Simulation summary

Compound & Space group & Case & experimental value & Functional & Remark & Result \\
\hline
TiMnTe4 & P-3m1 & at 1.5 GPa & - & MS-B86bl & - & density of states N(E) averaged over approximately E$_{F}$ ± 0.2 eV 0.518 states/eV per atom; spin polarisation in the vicinity of the Fermi level 36.86 %; highest spin magnetic moment among all atomic sites 3.306 μ_B \\
La$_{2}$Se$_{3}$ & Pnma & - & La2Se3 (I-43d): band gap = 2.3 eV & hybrid DFT (HSE06) & - & calculated VBM–CBM gap 1.3 eV \\
ZnAl$_{2}$Se$_{4}$ & I-42m & - & ZnAl2Se4 (I-4): band gap = 3.68 eV (single crystal, 10 K, direct, from A exciton series limit, E||c, excitonic reflection spectra) & hybrid DFT (HSE06) & - & calculated smallest valence-to-conduction band gap at the same k-point 3.065 eV \\
KLiMgTe$_{2}$ & P3m1 & - & - & vdW-DF3-opt2 & - & elastic Debye temperature θ$_{D}$ 215.2 K \\
SnPb$_{2}$O$_{4}$ & P1 & - & - & PBE0 & - & calculated smallest valence-to-conduction band gap at the same k-point 3.674 eV \\
NaCuHgSnS4 & I-4 & - & - & MACE-MPA-0 (machine-learned potential) & - & C44 20.69 GPa; ν (Hill average) 0.354; v$_{L}$ (polycrystal) 3.758 km/s; shear sound speed (polycrystalline) 1.788 km/s; elastic Debye temperature θ$_{D}$ 205.6 K \\
BaMgAs$_{2}$ & P-6m2 & - & - & hybrid DFT (HSE06) & - & calculated VBM–CBM gap 0.0 eV \\
Mo$_{4}$CuPt$_{3}$ & Amm2 & - & - & HSE03+SOC & - & volume 15 Å³/atom \\
V$_{2}$In$_{2}$N & R-3m & - & - & r2SCAN+D3(BJ)-ATM & - & density of states N(E) averaged over approximately E$_{F}$ ± 0.2 eV 0.682 states/eV per atom \\
TaTi$_{2}$InB & P4/mmm & - & - & DFT (r2SCAN) & - & volumetric mass density 8.206 g/cc; mean nearest-neighbour distance 2.342 Å; cell length a 4.314 Å; lattice constant c 4.374 Å; average Ta-site bond length (2 nearest neighbors) 2.187 Å \\
Cu$_{2}$ZnGeSe$_{3}$Te & Cm & on the lattice of Cu2CdGeSe3Te & - & DFT (PBEsol) & without LO-TO splitting & highest phonon wavenumber at q = 0 (without LO–TO splitting) 231 cm^-1 \\
ScBiSb$_{2}$Se$_{2}$Te$_{4}$ & Pm & +0.5% biaxial strain in the (010) plane & - & rVV10 & - & volume 32 Å³/atom \\
Cd$_{3}$ZnS$_{3}$Se & Pm & - & - & DFT (PBEsol) & doubtful & ε$_{∞}$ (isotropic average) 6.598; isotropically averaged refractive index n(λ → ∞) 2.569 \\
ordered Sn$_{0.25}$Ge$_{0.75}$S$_{2}$ & P-4 & - & - & DFT (PBEsol) & - & E$_{f}$ -0.3 eV atom⁻¹ \\
Hf$_{2}$GaC & R-3m & - & - & hybrid DFT (HSE06) & - & calculated VBM–CBM gap 0.0 eV \\
WPt$_{2}$Cu & P4/mmm & -1.5% biaxial strain in the (100) plane & - & PET-OMAD-S (machine-learned potential) & - & lowest zone-center optical phonon frequency (negative if imaginary) 102.1 cm^-1 \\